- Fe2NiO3(001) in I4/mmm, d_slab = 6.5 Å: GGA-PBE work function 3.9 eV
- RhAuPb4 in I422, (100) surface, 7.1 Å film: GGA-PBEsol work function 3.6 eV
- CoCu in R-3m, (11-20) surface, 8.6 Å film: GGA-PBE work function 3.9 eV
- MnZnS2, slab model of the (110) surface, thickness ≈ 7 Å, indexed as {100} in the underlying cubic cell: r²SCAN work function 4.0 eV
- ordered MgSn0.5Si0.5N2(100) in I-4, d_slab = 7.1 Å: GGA-PBEsol work function 5.4 eV
- CoNi2Si6 in P-3m1, (11-20) surface, 5.7 Å film: GGA-PBEsol work function 5.0 eV
- Al2Cu, slab model of the (110) surface, with a thickness of about 12 Å: MS2 work function 4.5 eV
- SrHfSe6, 2D sheet: GGA-PBEsol (remark: doubtful) work function 5.6 eV
- Cu2Sb, slab model of the (001) surface, with a thickness of about 12 Å: GGA-PBEsol work function 4.6 eV
- YZrCl2 in R3m, 2D sheet, 1L: optB88-vdW (remark: doubtful) work function 5.2 eV
- TiTaSi4(100) in C2/m, d_slab = 13.6 Å: GGA-PBEsol work function 4.4 eV
- In, slab model of the (001) surface, with a thickness of about 12 Å: WC work function 4.0 eV
- pyrite-type RhTe2(001), d_slab = 9.6 Å: GGA-PBEsol work function 4.5 eV
- SnGeHf2O6, Nb substituting for Hf in a sheet, 1 in 6: LAK (remark: doubtful) work function 4.0 eV
- TaW2(001) in Fmmm, d_slab = 13.5 Å: GGA-PBE work function 4.9 eV
- rhombohedral Sb(0001) in R-3m, d_slab = 11.0 Å: GGA-PBEsol work function 4.5 eV; vs experiment: Sb (A7, R-3m): work function 4.56 eV (photoelectric)